Calculated properties

Q: What does DFT-HSE06 give for an As vacancy near the interface of pseudomorphic In0.5Ga0.5P on GaAs(001) (7.7 Å into the GaAs from interface 1, at a site bonded to 4 Ga) (remark: one site in one model; a metastable level; the defect moves or rebonds away from this site; not converged with the cell's size; this method missed its lab check)?
A: The thermodynamic charge-state transition energy (-2/-3) from the valence band top of In0.5Ga0.5P is 1.07 eV and the CTL (-2/-3) depth below the In0.5Ga0.5P CBM is 0.68 eV.